DFT results

| crystal | space group | case | theory | remark | result | measured |
|---|---|---|---|---|---|---|
| HfTiPt2S8 | P2/m | - | rev-vdW-DF2 | - | hole mass (harmonic mean over directions) 0.555 m_e | - |
| Ca5Bi2OSe | P4/mmm | - | SG4 | - | hole mass (harmonic mean over directions) 0.160 m_e; shear modulus (Hill average) 31.31 GPa; Young's modulus (Hill average) 77.25 GPa; elastic constant C11 96.51 GPa; elastic constant C12 24.47 GPa | - |
| CaTiN<sub>2</sub> | No. 156 | - | rVV10 | - | hole mass (harmonic mean over directions) 0.714 m_e | - |
| CsGeBiI<sub>6</sub> | No. 163 | - | TASK | - | hole mass (harmonic mean over directions) 8.946 m_e | - |
| C4H9NSe3 | P212121 | - | r2SCAN+D3(BJ) | - | hole mass (harmonic mean over directions) 1.274 m_e | - |
| BaZnC<sub>2</sub>O<sub>6</sub> | No. 166 | - | PBEsol | - | hole mass (harmonic mean over directions) 1.721 m_e | - |
| La<sub>2</sub>As<sub>4</sub>O<sub>8</sub>BrCl | No. 139 | - | PBEsol | doubtful: the gap is so narrow that the bands may be inverted | hole mass (harmonic mean over directions) 0.959 m_e | - |
| wurtzite CdSe | P63mc | -1.2% uniaxial strain along [1-100] | mBJ | - | hole mass (harmonic mean over directions) 0.493 m_e | unstrained CdSe (P63mc): hole mass = 0.6 m_e (density-of-states) |